Q: What does r2SCAN+rVV10 give for hexagonal BiNb₃Te₃ (P6₃/m)?
A: The Bi-site V_zz is -1.60 ×10²¹ V/m², the EFG asymmetry parameter η at the Bi site is 0.00, the magnitude of e²qQ/h at the Bi site is 16.3 MHz, the highest NQR transition frequency for Bi is 2.72 MHz, the Nb-site V_zz is -3.54 ×10²¹ V/m² and the EFG asymmetry parameter η at the Nb site is 0.94.

Task: estimate the r2SCAN result for orthorhombic ZrNiB₄ (Pbam).
Answer: Zr-site V_zz -1.35 ×10²¹ V/m², EFG asymmetry parameter η at the Zr site 0.62, magnitude of e²qQ/h at the Zr site 5.75 MHz, highest NQR transition frequency for Zr 1.62 MHz, Ni-site V_zz 3.44 ×10²¹ V/m² and EFG asymmetry parameter η at the Ni site 0.22

Task: estimate the r2SCAN+rVV10 result for triclinic C₁₀H₁₅NO₂ (P1̄).
Answer: N-site V_zz 6.32 ×10²¹ V/m², EFG asymmetry parameter η at the N site 0.86, magnitude of e²qQ/h at the N site 3.12 MHz and highest NQR transition frequency for N 3.01 MHz

Q: What does r2SCAN give for tetragonal ScTiAl₂ (P4/mmm)?
A: The Sc-site V_zz is 0.33 ×10²¹ V/m², the EFG asymmetry parameter η at the Sc site is 0.00, the magnitude of e²qQ/h at the Sc site is 1.77 MHz, the highest NQR transition frequency for Sc is 0.380 MHz, the Ti-site V_zz is -0.07 ×10²¹ V/m² and the EFG asymmetry parameter η at the Ti site is 0.00.

Task: estimate the r2SCAN+U result for monoclinic KCu(HSeO₃)₂Br (P2/c).
Answer: K-site V_zz 1.28 ×10²¹ V/m², EFG asymmetry parameter η at the K site 0.79, magnitude of e²qQ/h at the K site 1.86 MHz, highest NQR transition frequency for K 1.02 MHz, Cu-site V_zz -16.8 ×10²¹ V/m² and EFG asymmetry parameter η at the Cu site 0.44

Q: What does r2SCAN give for tetragonal Cr₅SiB₂ (I4/mcm)?
A: The Si-site V_zz is 1.31 ×10²¹ V/m², the EFG asymmetry parameter η at the Si site is 0.00, the B-site V_zz is 0.44 ×10²¹ V/m², the EFG asymmetry parameter η at the B site is 0.31, the magnitude of e²qQ/h at the B site is 0.435 MHz and the highest NQR transition frequency for B is 0.221 MHz.

Task: estimate the r2SCAN+rVV10 result for Rb2CaYbSb2 (P-4m2).
Answer: Rb-site V_zz -0.33 ×10²¹ V/m², EFG asymmetry parameter η at the Rb site 0.52, magnitude of e²qQ/h at the Rb site 1.07 MHz, highest NQR transition frequency for Rb 0.556 MHz, Ca-site V_zz 1.52 ×10²¹ V/m² and EFG asymmetry parameter η at the Ca site 0.00

Q: What does r2SCAN give for tetragonal ZrTiFe₂ (P4/mmm)?
A: The Zr-site V_zz is -2.36 ×10²¹ V/m², the EFG asymmetry parameter η at the Zr site is 0.00, the magnitude of e²qQ/h at the Zr site is 10.0 MHz, the highest NQR transition frequency for Zr is 3.01 MHz, the Ti-site V_zz is 0.25 ×10²¹ V/m² and the EFG asymmetry parameter η at the Ti site is 0.00.

Q: What does r2SCAN give for tetragonal Sc₅HfZn₄ (P4/mmm)?
A: The Hf-site V_zz is 6.01 ×10²¹ V/m², the EFG asymmetry parameter η at the Hf site is 0.00, the magnitude of e²qQ/h at the Hf site is 489 MHz and the highest NQR transition frequency for Hf is 105 MHz.

Task: estimate the r2SCAN result for orthorhombic La₃Co₂Ge₇ (Cmmm).
Answer: Co-site V_zz -3.25 ×10²¹ V/m², EFG asymmetry parameter η at the Co site 0.26, magnitude of e²qQ/h at the Co site 33.1 MHz and highest NQR transition frequency for Co 7.03 MHz

Q: What does r2SCAN give for tetragonal Cs₃Cd₂F₇ (I4/mmm)?
A: The Cd-site V_zz is -2.25 ×10²¹ V/m² and the EFG asymmetry parameter η at the Cd site is 0.00.

Q: What does r2SCAN give for cubic KRaEuWO₆ (F4̄3m)?
A: The W-site V_zz is -0.56 ×10²¹ V/m², the EFG asymmetry parameter η at the W site is 0.00, the O-site V_zz is -1.38 ×10²¹ V/m², the EFG asymmetry parameter η at the O site is 0.68, the magnitude of e²qQ/h at the O site is 0.856 MHz and the highest NQR transition frequency for O is 0.239 MHz.

Task: estimate the r2SCAN+U+rVV10 result for trigonal RbTlNiCl₆ (P312).
Answer: Rb-site V_zz -3.38 ×10²¹ V/m², EFG asymmetry parameter η at the Rb site 0.00, magnitude of e²qQ/h at the Rb site 10.9 MHz, highest NQR transition frequency for Rb 5.46 MHz, Tl-site V_zz 3.54 ×10²¹ V/m² and EFG asymmetry parameter η at the Tl site 0.00

Task: estimate the r2SCAN result for Nb4Ir5Zn (P4/mmm).
Answer: Zn-site V_zz -0.31 ×10²¹ V/m², EFG asymmetry parameter η at the Zn site 0.00, magnitude of e²qQ/h at the Zn site 0.912 MHz and highest NQR transition frequency for Zn 0.274 MHz

Q: What does r2SCAN give for trigonal La₃ScAl₈ (P3m1)?
A: The Sc-site V_zz is -0.29 ×10²¹ V/m², the EFG asymmetry parameter η at the Sc site is 0.00, the magnitude of e²qQ/h at the Sc site is 1.53 MHz and the highest NQR transition frequency for Sc is 0.329 MHz.

Q: What does r2SCAN give for rhombohedral SrIrInGa (R3m)?
A: The Sr-site V_zz is -5.56 ×10²¹ V/m², the EFG asymmetry parameter η at the Sr site is 0.00, the magnitude of e²qQ/h at the Sr site is 41.0 MHz, the highest NQR transition frequency for Sr is 6.83 MHz, the In-site V_zz is 5.86 ×10²¹ V/m² and the EFG asymmetry parameter η at the In site is 0.00.

Task: estimate the r2SCAN result for ZrNi5P2 (Immm).
Answer: Zr-site V_zz -2.52 ×10²¹ V/m², EFG asymmetry parameter η at the Zr site 0.93, magnitude of e²qQ/h at the Zr site 10.7 MHz, highest NQR transition frequency for Zr 2.87 MHz, P-site V_zz 1.97 ×10²¹ V/m² and EFG asymmetry parameter η at the P site 0.09

Task: estimate the r2SCAN+rVV10 result for monoclinic Na₆Br₅Cl (C2/m).
Answer: Cl-site V_zz 0.036 ×10²¹ V/m², EFG asymmetry parameter η at the Cl site 0.60, magnitude of e²qQ/h at the Cl site 0.072 MHz and highest NQR transition frequency for Cl 0.038 MHz

Q: What does r2SCAN+rVV10 give for orthorhombic La₃YP₄ (Cmmm)?
A: The Y-site V_zz is -0.37 ×10²¹ V/m² and the EFG asymmetry parameter η at the Y site is 0.00.

Q: What does r2SCAN+rVV10 give for KRaTaS4 (P21/m)?
A: The Ta-site V_zz is -9.91 ×10²¹ V/m², the EFG asymmetry parameter η at the Ta site is 0.09, the magnitude of e²qQ/h at the Ta site is 760 MHz and the highest NQR transition frequency for Ta is 163 MHz.

Task: estimate the r2SCAN+rVV10 result for monoclinic C₁₃H₁₃N₃OS (P2₁).
Answer: O-site V_zz 13.7 ×10²¹ V/m², EFG asymmetry parameter η at the O site 0.59, magnitude of e²qQ/h at the O site 8.47 MHz, highest NQR transition frequency for O 2.40 MHz, S-site V_zz 21.1 ×10²¹ V/m² and EFG asymmetry parameter η at the S site 0.63

Task: estimate the r2SCAN result for orthorhombic YMg₂Ru (Cmcm).
Answer: Ru-site V_zz 5.53 ×10²¹ V/m², EFG asymmetry parameter η at the Ru site 0.72, magnitude of e²qQ/h at the Ru site 61.5 MHz and highest NQR transition frequency for Ru 17.0 MHz

Task: estimate the r2SCAN+U result for Ca2MnNpO6 (R-3).
Answer: Ca-site V_zz 4.20 ×10²¹ V/m², EFG asymmetry parameter η at the Ca site 0.00, magnitude of e²qQ/h at the Ca site 4.14 MHz, highest NQR transition frequency for Ca 0.887 MHz, Mn-site V_zz 0.21 ×10²¹ V/m² and EFG asymmetry parameter η at the Mn site 0.00

Q: What does r2SCAN give for Ag2Au (Cmcm)?
A: The Ag-site V_zz is -0.49 ×10²¹ V/m² and the EFG asymmetry parameter η at the Ag site is 0.98.

Task: estimate the r2SCAN result for ZrFeCoSi2 (I-4m2).
Answer: Co-site V_zz 0.58 ×10²¹ V/m², EFG asymmetry parameter η at the Co site 0.00, magnitude of e²qQ/h at the Co site 5.85 MHz, highest NQR transition frequency for Co 1.25 MHz, Si-site V_zz 1.59 ×10²¹ V/m² and EFG asymmetry parameter η at the Si site 0.52

Q: What does r2SCAN give for orthorhombic SrNiRh (Imma)?
A: The Sr-site V_zz is -0.78 ×10²¹ V/m², the EFG asymmetry parameter η at the Sr site is 0.90, the magnitude of e²qQ/h at the Sr site is 5.73 MHz, the highest NQR transition frequency for Sr is 0.889 MHz, the Ni-site V_zz is 0.60 ×10²¹ V/m² and the EFG asymmetry parameter η at the Ni site is 0.91.

Q: What does r2SCAN give for triclinic DyCuW₂O₈ (P1̄)?
A: The Cu-site V_zz is -8.65 ×10²¹ V/m², the EFG asymmetry parameter η at the Cu site is 0.39, the magnitude of e²qQ/h at the Cu site is 46.0 MHz, the highest NQR transition frequency for Cu is 23.6 MHz, the W-site V_zz is 20.4 ×10²¹ V/m² and the EFG asymmetry parameter η at the W site is 0.77.

Q: What does r2SCAN+rVV10 give for triclinic CsTlSnS₃ (P1̄)?
A: The Sn-site V_zz is 12.6 ×10²¹ V/m² and the EFG asymmetry parameter η at the Sn site is 0.77.

Task: estimate the r2SCAN result for Ra2PdO4 (I4/mmm).
Answer: Ra-site V_zz -0.20 ×10²¹ V/m² and EFG asymmetry parameter η at the Ra site 0.00

Task: estimate the r2SCAN result for monoclinic SrHfGe₂O₇ (C2).
Answer: Sr-site V_zz 11.7 ×10²¹ V/m², EFG asymmetry parameter η at the Sr site 0.85, magnitude of e²qQ/h at the Sr site 86.6 MHz, highest NQR transition frequency for Sr 13.6 MHz, Hf-site V_zz -16.3 ×10²¹ V/m² and EFG asymmetry parameter η at the Hf site 0.22

Q: What does r2SCAN give for tetragonal Ir₅Zn₂GaB₂ (P4/mbm)?
A: The Zn-site V_zz is -2.05 ×10²¹ V/m², the EFG asymmetry parameter η at the Zn site is 0.66, the magnitude of e²qQ/h at the Zn site is 6.05 MHz, the highest NQR transition frequency for Zn is 1.69 MHz, the Ga-site V_zz is 4.14 ×10²¹ V/m² and the EFG asymmetry parameter η at the Ga site is 0.00.

Q: What does r2SCAN+rVV10 give for orthorhombic BaLaAgTe₂S (Cmcm)?
A: The La-site V_zz is -3.30 ×10²¹ V/m², the EFG asymmetry parameter η at the La site is 0.30, the magnitude of e²qQ/h at the La site is 16.5 MHz, the highest NQR transition frequency for La is 3.49 MHz, the Te-site V_zz is 15.4 ×10²¹ V/m² and the EFG asymmetry parameter η at the Te site is 0.21.